Task: estimate the ωB97X-D3(BJ) result for the TS of the ligand exchange SiH(CH3)3(g) + SiH4(g) → SiH2(CH3)2(g) + SiH3CH3(g) (singlet-state reaction).
Answer: d(Si–C) of the breaking bond 2.16 Å, Mayer bond order (MBO) of the Si–C bond being broken 0.56, d(Si–H) of the breaking bond 1.66 Å, Mayer bond order (MBO) of the Si–H bond being broken 0.46, Si···H separation in the nascent bond 1.70 Å and BO_Mayer(Si–H) of the forming bond 0.39

Task: estimate the ωB97X-D3(BJ) result for the TS of the protolysis SiCl(CH3)3(g) + HBr(g) → SiBrCl(CH3)2(g) + CH4(g) (singlet-state reaction).
Answer: d(Si–C) of the breaking bond 2.14 Å, Mayer bond order (MBO) of the Si–C bond being broken 0.61, d(H–Br) of the breaking bond 1.94 Å, Mayer bond order (MBO) of the H–Br bond being broken 0.33, Si···Br separation in the nascent bond 2.86 Å and BO_Mayer(Si–Br) of the forming bond 0.37